Calculated properties

A vacancy of Ge in diamond-cubic Ge in Fd-3m (net spin 2 μB at charge -2 and 1 μB at charge -3) was studied in DD-r2SCAN (remark: the spin is unsure; such barriers missed their lab check, and real ones can be far lower), where its Marcus-theory energy barrier to electron capture, initial charge -2 equals 0.03 eV and its Marcus hole-capture barrier, q = -3 equals 1.30 eV. An O atom (bonded to 2 In and 2 Zn; 3.22 Å from the defect) at interstitial H (charge +1; as a hydroxyl; nearest metals Zn at 2.4 Å, Zn at 2.5 Å, Zn at 2.5 Å, Zn at 2.5 Å and In at 2.6 Å) in amorphous In-Zn oxide (In:Zn = 1:3) was studied in HSE06 on r2SCAN geometries (remark: such values missed their lab check; a learned potential made the glass), where its ¹⁷O quadrupole coupling constant (C_Q) equals -1.15 MHz. Reacted B2H6 (split into B2H5 (on Co and Si) and H (on Co)) on (111)-oriented CoSi₂ with a bare surface ending in the atomic planes Si, Co, Si (surface coverage 0.91 nm⁻²) was studied in r2SCAN on r2SCAN+rVV10 geometries (remark: other products may be lower), where its Φ_(surface+adsorbate) equals 4.90 eV. the aqueous cleavage of the B-N bond of B(OH)2-NHBH2 (a cluster model of boron nitride) by OH⁻ (3 extra explicit H2O, [etchant] = 1 M, associative pathway) was studied in ωB97M-V/C-PCM//B3LYP-D4 (remark: this method missed its lab check), where its Gibbs free energy of the reactant complex relative to the separated reactants at 25 °C equals 0.5 kJ/mol, its Gibbs free energy of the first transition state (B-O bond formation and H transfer) relative to the separated reactants at 25 °C equals 44.9 kJ/mol, its G(adduct intermediate) − G(separated reactants) at 25 °C equals -12.3 kJ/mol, its G_rel of transition state 2 (H transfer and B–N bond rupture, 25 °C, zero at the isolated reactants) equals 77.8 kJ/mol and its Gibbs free energy of the product complex relative to the separated reactants at 25 °C equals -35.2 kJ/mol. F interstitial segregant at the (103)[010] symmetrical tilt grain boundary in C11b-type MoSi₂ (areal solute density 1/0.99 nm⁻²) was studied in GGA-PBEsol (remark: not checked against measurements), where its Δ(2γ_int) per solute atom in the Rice-Wang model, solute in the as-cleaved position (negative = embrittling) equals -4.62 eV. The reaction O-[C4H12NSi]* + HfCp(NMe2)3 → O-Hf(C5H5)(NMe2)2* + [C4H12NSi]NMe2 (HfCp(NMe2)3 = (cyclopentadienyl)tris(dimethylamido)hafnium) at a full inhibitor layer of bis(dimethylamino)dimethylsilane (bound by SiMe2(NMe2)2 + H* → SiC4H12N* + C2H7N; 2.1 per nm²) on amorphous SiO₂ surface with an OH density of 4.1 nm⁻² (1.45 nm² supercell) was studied in rev-vdW-DF2//r2SCAN+rVV10 (remark: not checked against measurements; an unconfirmed saddle; one patch of a glass that a learned potential made; the slab has a lower form), where its transition-state energy relative to the separated reactants equals 1.66 eV and its ΔE‡ (from the adsorbed state) equals 2.39 eV. the planar fault with fault vector ≈ [0.7 -0.7 0.5] obtained by relaxing the 1/2[1 1̄ 1](1 1 0) APB in CsCl-type RhAl was studied in r2SCAN meta-GGA (remark: it slid to another displacement vector as it relaxed), where its largest void radius, taken to atomic centers with no atomic radius subtracted equals 1.94 Å. An Ag_Zn center in rhombohedral IGZO in #160 was studied in HSE06 hybrid DFT (remark: a charge may not be stable; the carriers may be the host's own), where its most positive stable charge state equals 2 e. the gas-phase reaction SeH(vinyl) → SeH + vinyl was studied in PBE0-D3(BJ), where its Se-C internuclear distance to the outgoing ligand in the undissociated reactant equals 1.889 Å, its total bond order to the leaving ligand (Wiberg-Mayer analysis) equals 1.07, its inverse compliance constant of the breaking bond equals 295 N/m, its total Bader charge of the departing ligand in the reactant complex equals -0.16 e and its D_e to unrelaxed fragments equals 343 kJ/mol. Within ωB97M-V/SMD//B3LYP-D4, the aqueous-phase reaction of HCl with GeH(GeH₃)₂–OH (germanium cluster model) that breaks the Ge–O bond (microsolvated by 3 additional H2O, c(preassociated etchant) = 1 mol/L, associative path) (remark: this method missed its lab check) is found to have a Gibbs free energy of the reactant complex relative to the separated reactants at 25 °C of 5.1 kJ/mol, a relative Gibbs free energy of TS1 (Ge-Cl bond forming and 2 H transfers, 25 °C, separated reactants set to zero) of 19.6 kJ/mol, a G(adduct intermediate) − G(separated reactants) at 25 °C of -12.0 kJ/mol and a Gibbs free energy of the product complex relative to the separated reactants at 25 °C of -11.8 kJ/mol. Within DD-r2SCAN, a Sc_Si center in diamond cubic elemental silicon in #227 (total magnetic moment 1 μB for q = 0 and 0 μB for q = -1) (remark: from an extrapolated curve; such values missed their lab check) is found to have a Franck–Condon energy E_FC in final charge state 0, from the ground-state geometry of initial charge state -1 of 0.23 eV and a S_HR in charge state 0, from the geometry of charge state -1 of 18. Br/Cu(111) with 1.5 Br atoms nm⁻² adsorbed on the originally clean surface (0.66 nm² surface cell) was studied in RPBE//r2SCAN+rVV10 (remark: r2SCAN+rVV10 missed its lab check on level shifts), where its electronic work function equals 4.67 eV and its work-function difference, modified minus unmodified surface equals 0.01 eV.